According to r²SCAN, a neutral In-site vacancy (site 2 of 3) in In3GaAs4 (No. 156) (32-atom cell, chemical potentials of the pure elements) (remark: doubtful) has a formation energy of 3.66 eV.

According to HSE, Sn2GeSi (010) (No. 11) (slab thickness 8.6 Å, H-passivated) has a calculated direct gap E_g,dir of 1.760 eV and a surface energy γ relative to the bulk crystal and gas-phase H2 of 0.317 J/m^2.

According to rVV10, a sheet of Ti2PdS6 (P-1) (1 layer) has a formation energy from the elements of -0.88 eV/atom.

According to r²SCAN, Zr substituting for Sc in ScCu2O4 (C2/c) (1 in 4) has a lattice parameter a of 7.682 Å, a length of lattice vector b of 9.387 Å, a unit-cell edge length c of 5.439 Å, an average distance from the dopant site to its 8 nearest neighbors of 2.226 Å and a volumetric strain based on volume per atom of 0.843 %.

According to r²SCAN, Ge-site Be in β-molybdenum digermanide (substituted fraction x = 1/18) has a mean density of states in a window of roughly ±0.4 eV centred on E_F of 0.284 states/eV per atom.

According to GGA-PBEsol, Mn-site In in Cs2MnBr6 (No. 225) (substituted fraction x = 1/4) (remark: doubtful: the moment doesn't fit the electron count, so bands are partly filled on this k-mesh) has a cell spin magnetic moment of 9.741 μB and a highest spin moment of any atom of 2.949 μB.

At the WC level, RhCo (110) (No. 123) (film thickness 9.2 Å) shows a mean density of states in a window of roughly ±0.2 eV centred on E_F of 1.800 states/eV per atom, a degree of spin polarisation around E_F of -30.82 % and a highest spin moment of any atom of 1.943 μB.

At the rMS-RPBEl level, Al-site Ga (4-fold site) in Ba5Al5Sn (No. 187) (substituted fraction x = 1/20) shows a mean density of states in a window of roughly ±0.4 eV centred on E_F of 0.377 states/eV per atom.

According to HSE, In2PAs (100) (No. 31) (film thickness 6.3 Å) has a CBM depth below vacuum of 4.31 eV.

At the r²SCAN+D4 level, Cu substituting for Cd in AgCd2GaS4 (Pmn21) (1 in 8) shows a cell spin magnetic moment of 1 μB and a highest spin moment of any atom of 0.333 μB.

According to GGA-PBEsol, ScAlInGaO6 (No. 146) has a K_0 of 199 GPa.

At the GGA-PBEsol level, Sc2HfCu (No. 123) shows a cell volume per atom of 19.3 Å³ per atom.